Simulation summary

formula  space group  theory  rigidity modulus [GPa]  elastic modulus [GPa]
Sr₄IrO₆  R3̄c  DFT (r2SCAN)  51  133
La2AgAuCd  Cmmm  DFT (r2SCAN)  18  50